DFT results

RaSr₃Sn₂ (Pmc2₁, #26), tin-119 Mössbauer spectra
functional: r2SCAN meta-GGA
mean IS (vs. CaSnO₃ or SnO₂): 1.86 mm/s

HfPd₁₂Sn₃ (P4/mmm, #123), tin-119 Mössbauer spectra
functional: r2SCAN meta-GGA
mean IS (vs. CaSnO₃ or SnO₂): 1.71 mm/s

PdSn₄As₂ (C2/m, #12), tin-119 Mössbauer spectra
functional: r2SCAN+rVV10
mean IS (vs. CaSnO₃ or SnO₂): 2.36 mm/s

Sr₂CuZn₃Sn₄ (P4̄m2, #115), tin-119 Mössbauer spectra
functional: r2SCAN meta-GGA
mean IS (vs. CaSnO₃ or SnO₂): 2.02 mm/s

La2RhSn2 (C2/m), 119Sn Mössbauer spectrum
functional: r2SCAN meta-GGA
mean IS (vs. CaSnO₃ or SnO₂): 1.90 mm/s

Ba₃Sn₂N₂ (P2₁/m, #11), tin-119 Mössbauer spectra
functional: r2SCAN+rVV10
mean IS (vs. CaSnO₃ or SnO₂): 2.02 mm/s

SrAu₂Sn₃ (C2/m, #12), tin-119 Mössbauer spectra
functional: r2SCAN meta-GGA
mean IS (vs. CaSnO₃ or SnO₂): 2.30 mm/s

Sr₃Ga₂Sn₄ (C2/m, #12), tin-119 Mössbauer spectra
functional: r2SCAN meta-GGA
mean IS (vs. CaSnO₃ or SnO₂): 2.04 mm/s

Ba2Mg12Sn7 (P-3), 119Sn Mössbauer spectrum
functional: r2SCAN meta-GGA
mean IS (vs. CaSnO₃ or SnO₂): 1.82 mm/s

Y₂Ni₃GaSn₄ (P4̄m2, #115), tin-119 Mössbauer spectra
functional: r2SCAN meta-GGA
mean IS (vs. CaSnO₃ or SnO₂): 1.60 mm/s

Rh₂PdSn₄ (R3̄m, #166), tin-119 Mössbauer spectra
functional: r2SCAN meta-GGA
mean IS (vs. CaSnO₃ or SnO₂): 1.87 mm/s

Sr2NiPt4Sn3 (P-4m2), 119Sn Mössbauer spectrum
functional: r2SCAN meta-GGA
mean IS (vs. CaSnO₃ or SnO₂): 1.66 mm/s

La₂ScNiIr₂Sn₃ (Amm2, #38), tin-119 Mössbauer spectra
functional: r2SCAN meta-GGA
mean IS (vs. CaSnO₃ or SnO₂): 1.78 mm/s

Sn₂(PO₄)₂(SO₄) (Cc, #9), tin-119 Mössbauer spectra
functional: r2SCAN meta-GGA
mean IS (vs. CaSnO₃ or SnO₂): -0.33 mm/s

Ca₃Cu₂Sn₃ (C2/m, #12), tin-119 Mössbauer spectra
functional: r2SCAN meta-GGA
mean IS (vs. CaSnO₃ or SnO₂): 2.04 mm/s

SnO₂ (Pbcn, #60), tin-119 Mössbauer spectra
functional: r2SCAN meta-GGA
mean IS (vs. CaSnO₃ or SnO₂): 0.04 mm/s

Ba₂Pd₄GaSn₃ (P4̄m2, #115), tin-119 Mössbauer spectra
functional: r2SCAN meta-GGA
mean IS (vs. CaSnO₃ or SnO₂): 1.93 mm/s

ScZrNi2Sn2 (R3m), 119Sn Mössbauer spectrum
functional: r2SCAN meta-GGA
mean IS (vs. CaSnO₃ or SnO₂): 1.58 mm/s

CoSn₈ (P6̄2m, #189), tin-119 Mössbauer spectra
functional: r2SCAN meta-GGA
mean IS (vs. CaSnO₃ or SnO₂): 2.68 mm/s

CeIr2Sn2 (P4/nmm), 119Sn Mössbauer spectrum
functional: r2SCAN meta-GGA
mean IS (vs. CaSnO₃ or SnO₂): 1.50 mm/s

TiPt₁₂Sn₃ (P4/mmm, #123), tin-119 Mössbauer spectra
functional: r2SCAN meta-GGA
mean IS (vs. CaSnO₃ or SnO₂): 1.40 mm/s

MgCoSn₃ (C2/m, #12), tin-119 Mössbauer spectra
functional: r2SCAN meta-GGA
mean IS (vs. CaSnO₃ or SnO₂): 2.22 mm/s

KSnF3 (P-1), 119Sn Mössbauer spectrum
functional: r2SCAN meta-GGA
mean IS (vs. CaSnO₃ or SnO₂): 3.01 mm/s

Y₃Ni₆Sn₅ (Immm, #71), tin-119 Mössbauer spectra
functional: r2SCAN meta-GGA
mean IS (vs. CaSnO₃ or SnO₂): 1.67 mm/s